Computed values

* Si3Ge (P-4m2) with Mn on 6.25% of the Ge sites (7.5×10²⁰ cm⁻³), ordered alloy, periodic array of neutral dopants, at the undoped r2SCAN lattice, no spin-orbit coupling: LAK on r2SCAN geometries (remark: not checked against measurements; the valence band edge is ill-defined) calculated majority-channel Mn d gap-level centroid, E − E_VBM 0.53 eV, calculated lower edge of the majority-spin in-gap Mn d band relative to the VBM 0.35 eV, calculated top of the spin-majority Mn d states within the gap relative to the valence band maximum 0.81 eV, occupancy of the majority-spin Mn d-like gap state 0.0 %, PDOS weight on Mn of the majority-spin Mn-d in-gap state 29 %